beta-Si3N4, Tc substitutional on Si (Tc(Si)), charge +1, spin 1, about Cs symmetry, nucleus: Si with 4 N at 1.71 to 1.75 Å, 3.13 Å from the atom with the most spin
functional: HSE06
remark: the isotropic part lacks core polarization
principal ²⁹Si hyperfine value (smallest in size): -5.50 MHz
principal ²⁹Si hyperfine value (middle in size): -5.61 MHz
principal ²⁹Si hyperfine value (largest in size): -8.89 MHz

diamond cubic Si, substitutional Bi (Bi(Si)), charge 0, spin 1/2, about Td symmetry, nucleus: Si with 4 Si at 2.36 Å, 3.86 Å from the atom with the most spin, mean of 12 alike
functional: HSE06
remark: the cell is far too small for this state; the isotropic part lacks core polarization
principal ²⁹Si hyperfine value (smallest in size): 0.30 MHz
principal ²⁹Si hyperfine value (middle in size): 0.36 MHz
principal ²⁹Si hyperfine value (largest in size): -1.43 MHz

Si2N2O in Cmc21, N on O's site next to O on N's site, charge +1, spin 1/2, about C1 symmetry, nucleus: Si with 3 N at 1.66 to 1.70 Å and 1 O at 1.78 Å, 1.66 Å from the atom with the most spin
functional: HSE06
remark: the isotropic part lacks core polarization
principal ²⁹Si hyperfine value (smallest in size): 35.6 MHz
principal ²⁹Si hyperfine value (middle in size): 40.3 MHz
principal ²⁹Si hyperfine value (largest in size): 40.4 MHz

hafnon (HfSiO4), F-P pair (F(O)–P(Si)), charge -1, spin 1/2, about C1 symmetry, nucleus: Si with 4 O at 1.66 to 1.74 Å and 1 P at 2.45 Å, 2.45 Å from the atom with the most spin
functional: HSE06
remark: this charge is never the stable one; the isotropic part lacks core polarization
principal ²⁹Si hyperfine value (smallest in size): -30.6 MHz
principal ²⁹Si hyperfine value (middle in size): -30.7 MHz
principal ²⁹Si hyperfine value (largest in size): -43.3 MHz

monoclinic HfO2, Si-Cu pair (Si(Hf)–Cu(i)), charge 0, spin 1/2, about C1 symmetry, nucleus: Si with 3 O at 1.64 to 1.67 Å, 1 Cu at 2.16 Å and 1 Hf at 2.85 Å, part of the defect, 2.16 Å from the atom with the most spin
functional: HSE06
remark: the isotropic part lacks core polarization
principal ²⁹Si hyperfine value (smallest in size): -769 MHz
principal ²⁹Si hyperfine value (middle in size): -770 MHz
principal ²⁹Si hyperfine value (largest in size): -872 MHz

4H-SiC, Ga-Ga pair (Ga(Si)–Ga(Si)), 4H polytype, charge -1, spin 1/2, on the hexagonal site of Si and the hexagonal site of Si, about Cs symmetry, nucleus: Si with 4 C at 1.85 to 1.90 Å, 3.56 Å from the atom with the most spin, mean of 2 alike
functional: HSE06
remark: the isotropic part lacks core polarization
principal ²⁹Si hyperfine value (smallest in size): 8.27 MHz
principal ²⁹Si hyperfine value (middle in size): 8.65 MHz
principal ²⁹Si hyperfine value (largest in size): 9.00 MHz

zinc-blende Si0.5Ge0.5, P-Sb pair (P(Ge)–Sb(Si)), an ordered alloy, charge +1, spin 1/2, about C3v symmetry, nucleus: Si with 4 Ge at 2.40 Å, 5.83 Å from the atom with the most spin, mean of 3 alike
functional: HSE06
remark: the isotropic part lacks core polarization
principal ²⁹Si hyperfine value (smallest in size): -22.1 MHz
principal ²⁹Si hyperfine value (middle in size): -22.5 MHz
principal ²⁹Si hyperfine value (largest in size): -25.6 MHz

bixbyite In2O3 in Ia-3, Mo-Si pair (Mo(In)–Si(In)), charge +2, spin 1, on the In site with 6 O at a mean 2.19 Å and the In site with 6 O at a mean 2.19 Å, about C1 symmetry, nucleus: Si with 4 O at 1.68 to 1.70 Å, part of the defect, 3.38 Å from the atom with the most spin
functional: HSE06
remark: the isotropic part lacks core polarization
principal ²⁹Si hyperfine value (smallest in size): -1.82 MHz
principal ²⁹Si hyperfine value (middle in size): -1.97 MHz
principal ²⁹Si hyperfine value (largest in size): -3.20 MHz

ordered Hf0.5Zr0.5O2 in Pc, Al-Si pair (Al(Hf)–Si(Hf)), polar orthorhombic phase, Hf and Zr in alternate (001) planes, charge 0, spin 1/2, about C1 symmetry, nucleus: Si with 4 O at 1.67 to 1.70 Å, part of the defect, 2.86 Å from the atom with the most spin
functional: HSE06
remark: a lower, rearranged state exists; the isotropic part lacks core polarization
principal ²⁹Si hyperfine value (smallest in size): 0.52 MHz
principal ²⁹Si hyperfine value (middle in size): 1.77 MHz
principal ²⁹Si hyperfine value (largest in size): 1.78 MHz